Computed values

Formula, Space group, Theory, ΔHf [eV/atom]
Tb7MnBr12, "R-3, No. 148", r²SCAN+rVV10, -1.74
PaSeBr2, "P2_1/m, No. 11", r²SCAN+rVV10, -1.59